DFT results

Cs2CdCl2F2 in I4/mmm by PBE (remark: doubtful: the cell and its end members may not have kept one structure) => excess enthalpy over a mechanical mixture of I4/mmm Cs2CdCl4 and I4/mmm Cs2CdF4 64.90 meV atom⁻¹
Cs2CdCl3F in I4mm by PBE+D3(BJ) (remark: doubtful: the cell and its end members may not have kept one structure) => excess enthalpy over a mechanical mixture of I4/mmm Cs2CdCl4 and I4/mmm Cs2CdF4 59.08 meV atom⁻¹